DFT results

GeSb2Te4, sheet by MS2 -> theoretical energy band gap 0.41 eV
cubic hafnium oxide (Fm-3m, #225) by GW (G₀W₀@PBE) -> theoretical energy band gap 5.43 eV; vs measured: HfO2 (phase not stated): band gap = 5.8 eV (approximate value)
Al1 As1 Bi1 In1 (Pm, #6) by DFT (PBE) -> theoretical energy band gap 0.00 eV
Mo1 Nb1 S8 Ti2 (C2/m, #12), (100) in-plane biaxial strain of -1% by GFN1-xTB (tight binding) -> theoretical energy band gap 0.00 eV
B1 Mn1 N2 (P-6m2, #187) by rev-vdW-DF2 -> theoretical energy band gap 0.00 eV
Ca1 O6 Sr1 Zr2 (P4/mmm, #123) by optB88-vdW -> theoretical energy band gap 3.30 eV
Cd1 Se1 Te1 Zn1 (P3m1, #156), (11-20) in-plane biaxial strain of +2% by PBEsol+D3(BJ) (remark: doubtful: so small a gap may close between the k-points) -> theoretical energy band gap 0.02 eV
tungsten mononitride (P63mc, #186), relaxed from P63mc by DFT (PBE) -> theoretical energy band gap 0.00 eV
S1 Se1 Sn1, 2D sheet by DFT-LDA -> theoretical energy band gap 0.85 eV
Al2 Bi1 O6 Sc1 (R3, #146), +3% biaxial strain parallel to (0001), zero out-of-plane strain by r2SCAN meta-GGA -> theoretical energy band gap 3.41 eV
Al5BN6 (P3m1) by SCAN -> theoretical energy band gap 4.67 eV
W4SSe7 (Pm), +3.6% shear strain between [010] and [001] by HSE06@PBE -> theoretical energy band gap 1.26 eV
rock-salt gallium nitride (Fm-3m, #225) by WC -> theoretical energy band gap 0.28 eV; vs measured: GaN (phase not stated): band gap = 3.4 eV (direct, approximate)
Cd2Sn2S3Se (Cm) by PBE0 -> theoretical energy band gap 1.20 eV
La1 Si4 Ti3 (Pm, #6) by revTPSS -> theoretical energy band gap 0.00 eV
Al1 B5 N6 (Cm, #8), (100) in-plane biaxial strain of -3.6% by DFT (PBEsol) -> theoretical energy band gap 3.85 eV
Ca3 H2 I4 (I4/mmm, #139), under an applied pressure of 6 GPa by PBE0@PBE -> theoretical energy band gap 3.76 eV
Al1 Zn1 (R-3m, #166), (0001) in-plane biaxial strain of +2% by PBE+D3 -> theoretical energy band gap 0.00 eV
layered lithium niobite by GW (G₀W₀@PBE) -> theoretical energy band gap 2.43 eV
CaMgF4 (Cmc21), at 8 GPa by HSE06@PBE -> theoretical energy band gap 9.32 eV
Al2 C1 S1 (P3m1, #156) by DFT-LDA -> theoretical energy band gap 1.62 eV
Ga2 In1 Lu1 O6 (R3, #146) by DFT (PBEsol) (remark: doubtful) -> theoretical energy band gap 2.54 eV
rock-salt tin arsenide (Fm-3m, #225), under an applied pressure of 3 GPa by DFT (PBEsol) -> theoretical energy band gap 0.00 eV
ThCr2Si2-type BaRh2As2 (I4/mmm) by r2SCAN meta-GGA -> theoretical energy band gap 0.00 eV